compound  symmetry  functional  ΔE<sub>f</sub> [eV/atom]
ordered Ba<sub>0.5</sub>Sr<sub>0.5</sub>CdSi<sub>0.75</sub>Ge<sub>0.25</sub>  #107  GAM  -0.02
Al<sub>2</sub>Ru<sub>3</sub>Mo  #123  HSE06  -0.62